crystal	symmetry	functional	electronic density of states near the Fermi level (within about 0.2 eV) [states/eV per atom]
Sc3Ni2Zn	P4/mmm	GGA-PBEsol	0.677